Computed values

| crystal | system | method | remark | weakening of adsorption relative to the clean surface (positive if weaker) [eV] |
|---|---|---|---|---|
| HCO adsorbed on the Mo(110) surface with 2.3 preadsorbed EtCp ligands per nm² | 1.75 nm² cell | RPBE//rev-vdW-DF2 | the same calculation in rev-vdW-DF2 missed its lab check on clean surfaces; the clean surface's cell may differ in width | 0.49 |